gaseous Ga(Me-amd), name: (N,N'-dimethylacetamidinato)gallium
functional: PBE0-D3(BJ)//ωB97X-D3(BJ)
remark: not checked against measurements; the ion is at best metastable; a dipole-bound anion wouldn't show in this basis
adiabatic electron affinity (rearranged anion): -0.14 eV

gaseous ZnH(vinyl), name: hydrido(vinyl)zinc
functional: r2SCAN-D4//ωB97X-D3(BJ)
remark: not checked against measurements; more diffuse functions might bind the anion more; the ion is at best metastable
electron affinity E(optimized neutral) − E(optimized anion): -0.25 eV
negative-ion vertical detachment energy: 0.33 eV

gaseous Ru(allyl)(CO), name: (allyl)(carbonyl)ruthenium
functional: PBE0-D3(BJ)//ωB97X-D3(BJ)
remark: not checked against measurements; a ground state's spin is unsure
electron affinity E(optimized neutral) − E(optimized anion): 0.94 eV
negative-ion vertical detachment energy: 1.11 eV

gaseous NEt2, name: diethylaminyl radical
functional: B2GP-PLYP-D3(BJ)//ωB97X-D3(BJ)
electron affinity E(optimized neutral) − E(optimized anion): 0.67 eV

gaseous HfF3(AsH3), name: (arsine)trifluorohafnium
functional: ωB97M-V//ωB97X-D3(BJ)
remark: not checked against measurements
EA (adiabatic, anion made up of loosely associated fragments): 1.15 eV

gaseous Hf(OiPr)4, name: tetraisopropoxohafnium
functional: B2GP-PLYP-D3(BJ)//ωB97X-D3(BJ)
remark: not checked against measurements; the ion is at best metastable
electron affinity E(optimized neutral) − E(optimized anion): -0.73 eV
negative-ion vertical detachment energy: 1.44 eV

gaseous GaH(NHMe), name: hydrido(methylamido)gallium
functional: ωB97M-V//ωB97X-D3(BJ)
remark: not checked against measurements
electron affinity E(optimized neutral) − E(optimized anion): 1.28 eV

gaseous AlMe3(OH2), name: aquatrimethylaluminium
functional: PBE0-D3(BJ)//ωB97X-D3(BJ)
remark: not checked against measurements; more diffuse functions might bind the anion more
electron affinity E(optimized neutral) − E(optimized anion): 0.27 eV
negative-ion vertical detachment energy: 0.35 eV

gaseous Co(PF3)2, name: bis(trifluorophosphine)cobalt
functional: B2GP-PLYP-D3(BJ)//ωB97X-D3(BJ)
remark: not checked against measurements; spin-contaminated; an electronic state is unsure; a ground state's spin is unsure
electron affinity E(optimized neutral) − E(optimized anion): 1.74 eV

gaseous TeF4, name: tellurium tetrafluoride
functional: ωB97M-V//ωB97X-D3(BJ)
electron affinity E(optimized neutral) − E(optimized anion): 2.07 eV

gaseous OCH2CF3, name: 2,2,2-trifluoroethoxyl radical
functional: B2GP-PLYP-D3(BJ)//ωB97X-D3(BJ)
electron affinity E(optimized neutral) − E(optimized anion): 2.49 eV

gaseous SiHCl, name: chlorosilylene
functional: PBE0-D3(BJ)//ωB97X-D3(BJ)
remark: this method's mean absolute error is over its lab check's limit
electron affinity E(optimized neutral) − E(optimized anion): 1.28 eV